{"formula": "ordered Mg₀.₁₂₅Zn₀.₈₇₅Se", "sg": "F4̄3m", "case": "silver atom occupying a magnesium lattice site (Ag_Mg), ordered alloy", "xc": "HSE06", "remark": "a lower state may be missing; a charge may not be stable; a further charge may be stable", "maximum stable charge state [e]": 1}
{"formula": "ordered In₀.₂₅Al₀.₇₅As", "sg": "P4̄3m", "case": "tantalum atom occupying an aluminum lattice site (Ta_Al), ordered alloy", "xc": "HSE06", "maximum stable charge state [e]": 2}
{"formula": "greenockite (CdS)", "case": "potassium atom occupying a cadmium lattice site (K_Cd)", "xc": "r2SCAN+rVV10 with HSE06 band edges", "remark": "a further charge may be stable; this method missed its lab check", "maximum stable charge state [e]": 1, "lower limit of the stable charge states [e]": -1}
{"formula": "cubic SrTiO₃", "case": "iridium atom occupying a titanium lattice site (Ir_Ti)", "xc": "r2SCAN with HSE06 band edges", "remark": "a further charge may be stable", "maximum stable charge state [e]": 3, "lower limit of the stable charge states [e]": -1}
{"formula": "HfZrO4", "sg": "Cmmm", "case": "Ce on Hf's site", "xc": "HSE06", "remark": "a charge may not be stable; a further charge may be stable; not checked against measurements", "maximum stable charge state [e]": 0.00}
{"formula": "ordered AlSb₀.₅As₀.₅", "sg": "P4̄m2", "case": "oxygen interstitial (Oᵢ), ordered alloy", "xc": "HSE06", "remark": "a lower state may be missing; this method missed its lab check", "maximum stable charge state [e]": 1, "lower limit of the stable charge states [e]": -2}
{"formula": "Aurivillius-phase SrBi₂Ta₂O₉", "sg": "Cmc2₁", "case": "gallium atom occupying a strontium lattice site (Ga_Sr)", "xc": "r2SCAN with HSE06 band edges", "remark": "this method missed its lab check", "maximum stable charge state [e]": 1, "lower limit of the stable charge states [e]": -1}
{"formula": "luzonite Ga₀.₇₅Al₀.₂₅As", "case": "zinc atom occupying a gallium lattice site (Zn_Ga), ordered alloy", "xc": "HSE06", "remark": "not checked against measurements", "maximum stable charge state [e]": 0.00, "lower limit of the stable charge states [e]": -1}
{"formula": "ordered Ga₀.₅Al₀.₅Sb", "sg": "P4̄m2", "case": "potassium atom occupying an aluminum lattice site (K_Al), ordered alloy", "xc": "DD-RSH-CAM", "remark": "a further charge may be stable", "maximum stable charge state [e]": 0.00, "lower limit of the stable charge states [e]": -2}